Simulation summary

TaBeTe (#63)
functional: r²SCAN
ω_log (r2SCAN): 12.4 meV
clean-limit London penetration depth (r2SCAN): 65 nm
intrinsic coherence length ξ0 from r²SCAN: 83 nm
superconducting gap variation over the Fermi surface (r2SCAN): 61 %
r2SCAN product λ⟨ω²⟩ of EPC constant and mean square phonon frequency: 411 meV²

AgBiTi2O6 (R3), (02-21) surface
functional: r²SCAN
surface energy per unit area: 0.82 J/m^2

Mg2SiTe4 (#82)
functional: r²SCAN
net magnetization: 0.00 μB/atom

RbB2PO6 (#33)
functional: HSE06
theoretical minimum direct energy gap: 7.39 eV
theoretical band gap with SOC: 7.23 eV

Al3Ge2Sb2 (#146)
functional: r²SCAN
ρ: 4.16 g/cm3
energy relative to competing phases: 98 meV atom⁻¹
crystal binding energy relative to isolated atoms: 3.43 eV/atom
density of states at the Fermi energy: 0.36 per eV per atom

BiLi2Na (#225)
functional: r2SCAN+rVV10
bulk modulus K: 28 GPa

BaSbF (P21/m)
functional: r²SCAN
ρ: 5.25 g/cm3
crystal binding energy relative to isolated atoms: 4.30 eV/atom
density of states at the Fermi energy: 0.083 per eV per atom

Zn3Te2Se (#9)
functional: r2SCAN+rVV10
cell volume per atom: 26.1 Å³/atom